Simulation summary

According to PBEsol, rhombohedral magnesium hexafluorostannate (MgSnF6) [No. 148] has a static ε_r of 5.0.